Computed values

We ran DFT (r2SCAN) on tetragonal Ti$_{4}$WIr$_{3}$ (I4/mmm) and found that its formation energy is -0.80 eV atom⁻¹.
When monoclinic Li$_{3}$Ba$_{2}$TaN$_{4}$ (C2/c) is calculated with r²SCANh, the formation energy is -1.03 eV atom⁻¹.
When Ag8SnAs7Se16 (P-1) is calculated with r²SCANh, the formation energy is -0.12 eV atom⁻¹.
We ran r²SCAN+rVV10 on Zn2BeO3 (Cmc21) and found that its formation energy is -2.10 eV atom⁻¹.
When orthorhombic Sr$_{3}$Al$_{3}$Si$_{2}$ (Cmcm) is calculated with DFT (r2SCAN), the formation energy is -0.40 eV atom⁻¹.
When tetragonal K$_{2}$SiTe$_{5}$ (I4/mcm) is calculated with DFT (r2SCAN), the formation energy is -0.60 eV atom⁻¹.
We ran DFT (r2SCAN) on rhombohedral ordered Mg$_{0.9375}$Zn$_{0.0625}$B$_{9}$N (R3m) and found that its formation energy is -0.42 eV atom⁻¹.
When orthorhombic In$_{2}$AlP$_{3}$ (Imm2) is calculated with hybrid DFT (HSE06), the formation energy is -0.46 eV atom⁻¹.